the reaction Mo(CH2CHCH2)(Cp)* → Mo(Cp)* + CH2CHCH2* on Mo(321); optB88-vdW//rev-vdW-DF2 (remark: this method puts whole depositions too far uphill); reaction energy with each species adsorbed separately: -0.10 eV